We ran r2SCAN+rVV10 on PtSnS$_3$ (Pnma) and found that its ω$_p$ is 0.56 eV, its rms Fermi velocity ⟨v_F²⟩^(1/2) is 1.96 ×10⁵ m/s, its interconnect figure of merit ρλ is 341 ×10⁻¹⁶ Ω m², its min. plasma freq. is 0.51 eV, its plasma frequency along the direction where it is highest is 0.61 eV and its electrical resistivity times electron mean free path (ρ·λ) for transport along the best axis is 269 ×10⁻¹⁶ Ω m².
We ran r²SCAN on CaRh$_5$As$_2$ (Immm) and found that its average Bader charge of Ca is 1.44 e, its average Bader charge of Rh is -0.28 e and its average Bader charge of As is -0.01 e.